Calculated properties

## La₂OSeF₂ (space group R3̄m, no. 166), V_O defect
r2SCAN with HSE06 band edges results
remark: further charges may be stable
emission FWHM at 300 K for hole capture in charge state +1: 0.48 eV

## pyrite CuS₂(110) surface, S-terminated, with Cu₂S₂ beneath
r²SCAN results
specific surface energy: 0.52 J/m2

## SrBi₂O₄ (space group C2/m, no. 12), F_O defect, site multiplicity 4, Wyckoff letter i, coordinates 0.33, 0, 0.58
r2SCAN+rVV10 with HSE06 band edges results
(-1/+1) transition level above the valence band: 3.14 eV
(-1/+1) transition level below the conduction band: 0.59 eV

## MgBeSn₂P₄ (space group I4̄, no. 82), O_P defect, in the growth limit that most favours this defect
r2SCAN with HSE06 band edges results
E_form at the VBM (q = +1): 2.48 eV
E_form at the VBM (q = 0): 3.00 eV
E_form at the VBM (q = -1): 3.88 eV